Calculated properties

crystal; case; theory; remark; result
alpha-quartz silica; C_Si–B_Si, lowest-energy configuration for each charge state; r2SCAN; not checked against measurements; defect relaxation volume for q = 0 -9.1 Å3
silicon-I; Co_i–Al_Si, lowest-energy configuration for each charge state; r2SCAN; -; "defect relaxation volume for q = 0 6.4 Å3; biaxial strain coefficient of the formation energy, (001) plane, tensile strain positive, charge state q = 0 -49 meV/%; rate of change of the formation energy with uniaxial-stress tensile strain along [110], q = 0, lowest value over orientations -33 meV/%; strain sensitivity of the defect formation energy under [110] uniaxial tensile stress, signed maximum over orientations (q = 0) -13 meV/%"